Simulation summary

1. tetragonal ordered LiIn0.5Al0.5Te2 (I-4): r²SCAN+rVV10 magnetic moment 0.00 Bohr magnetons per atom
2. monoclinic NbMg2N3 (C2/c): G0W0 from r²SCAN (with r²SCAN's spin-orbit coupling added) computed min. direct gap (G0W0, incl. SOC) 3.23 eV, smallest vertical gap minus band gap by single-shot GW including spin-orbit effects 0.66 eV
3. monoclinic LaSiTe3 (P21/c): r²SCAN+rVV10 bulk modulus B_0 39 GPa
4. rhombohedral RhBa2Ge (R3m): r²SCAN (remark: the magnetic order is undecided) magnetic moment 0.15 Bohr magnetons per atom
5. monoclinic VNiO4 (C2/m): HSE average volume per atom 11.1 Å³ per atom
6. monoclinic CdCu2GeTe3Se (Cm): HSE computed band-gap energy 0.63 eV
7. orthorhombic MnLi2Si2O6 (Fdd2): r²SCAN+U magnetic moment 0.00 Bohr magnetons per atom
8. monoclinic V3Sc2O8 (C2/m): HSE computed band-gap energy 1.92 eV
9. orthorhombic FeCo2O4 (Imma): HSE computed band-gap energy 2.18 eV
10. tetragonal Mn4PrRbP4 (P4/mmm): r²SCAN average volume per atom 20.4 Å³ per atom
11. TlTi2C MAX phase: r²SCAN G-modulus 97 GPa, Young's modulus of elasticity 234 GPa
12. cubic Dy6LiS8 (Fm-3m): r²SCAN (remark: 4f moments left out) magnetic moment 0.00 Bohr magnetons per atom
13. orthorhombic Th3GeSi (Cmmm): r²SCAN magnetic moment 0.00 Bohr magnetons per atom
14. tetragonal Cu2CaP2 (I4/mmm): r²SCAN average volume per atom 15.5 Å³ per atom
15. orthorhombic MnF2 (Pbcn): r²SCAN+U magnetic moment 0.00 Bohr magnetons per atom
16. La3Ni4Si4 (Immm): r²SCAN average volume per atom 18.5 Å³ per atom